First-principles data

[HSE06 ΔSCF on r2SCAN+rVV10 geometries] hydroxylated (-111) surface of monoclinic HfO2 with 2.3 terminal and 2.3 bridging OH groups per nm², Cl atom (in Cl2P; bonded to P, and to Hf of the surface) of reacted PCl3 (split into Cl2P (on Hf and O) and Cl (on Hf)), 0.76 nm⁻² coverage (remark: not checked against measurements; other products may be lower): core-level Cl 2p3/2 binding-energy shift (relative to Cl bonded to P in gaseous PCl3) = -2.14 eV